First-principles data

crystal & symmetry & system & theory & remark & result \\
\hline
TaNb3N4 & Imm2 & (100) surface, 5.9 Å film & DFT (PBEsol) & - & E_surf 2.9 J/m2 \\
WTi3C4 & R-3m & V_W^×, 32-atom cell & DFT (PBEsol) & - & avg. 1NN radial relaxation around the defect (+ outward, − inward) 0.022 Å; maximum atomic displacement in the host lattice 0.053 Å \\
HfSnS4 & P2/m & sheet, 1 layer & r2SCAN+D3(BJ) & - & ionisation energy 6.9 eV \\
Zr2SiGe(100) surface & Pmn2_1 & 5.7 Å film & DFT (LDA) & - & workfunction 4.0 eV \\
ZrTi3Si4 & Pm & - & DFT (PBE) & - & unit cell dimension a 5.100 Å; lattice parameter b 3.687 Å; c lattice constant 6.674 Å; conventional unit cell angle β 90.61 ° \\
B1 YN(110) surface & - & 10.4 Å film & DFT (PBE) & - & ionisation energy 2.9 eV \\
orthorhombic SrRuO3(100) surface & - & 8.2 Å film & DFT (PBEsol) & - & near-Fermi-level density of states (DOS, window half-width ≈ 0.2 eV) 0.868 states/eV per atom \\
ScInN2 & P4/mmm & (110) surface, 6.8 Å film & r2SCAN+rVV10 & - & ionisation energy 3.9 eV \\
InAlS3(10-10) surface & R-3 & 5.5 Å film & HSE06@PBE & - & calculated E_g^dir 2.780 eV \\
CdScInO4(11-20) surface & R3m & 5.2 Å film & HSE06+D3(BJ) & - & calculated band gap 2.6 eV \\
InGa5Te6 & Cm & - & HSE06@PBE & - & calculated E_g^dir 1.481 eV \\
Ba3HfTi2O9 & Cmm2 & P_O (next to 2 Hf), 1 in 18 & r2SCAN+D3(BJ)-ATM & doubtful: it includes the strain energy of another functional's geometry & energy of substitution 8.3 eV \\